Simulation summary

monoclinic hafnium oxide, Li interstitial (Li<sub>i</sub>) / PBE0 / metastable trap level E<sub>t</sub> − E<sub>v</sub> (0/+): 5.83 eV